{"formula": "Zr5Ni2Sb", "sg": "I4/mcm", "xc": "DFT (r2SCAN)", "formation enthalpy [eV per atom]": -0.46}
{"formula": "tetragonal BiOI", "sg": "No. 129", "xc": "r²SCAN+D4", "formation enthalpy [eV per atom]": -1.08}